First-principles data

| formula | symmetry | case | theory | mean nearest-neighbour (NN) spacing [Å] | geometric slab thickness excluding atomic radii [Å] | shortest interatomic distance [Å] |
|---|---|---|---|---|---|---|
| Al1 O3 Sc1 | #12 | (001) facet, film thickness 12.8 Å | DFT-PBE | 1.929 | 10.60 | 1.813 |
| Nb2AsP | Imm2 | (010) surface, 10.1 Å film | DFT (LDA) | 2.499 | 8.754 | 2.444 |
| HfTi3N4 | P4/mmm | (110) surface, 4.3 Å film | DFT-PBE | 2.076 | 2.308 | 2.027 |
| β-SbO₂ | #15 | (001) facet, film thickness 3.9 Å | DFT-PBEsol | 1.943 | 2.443 | 1.902 |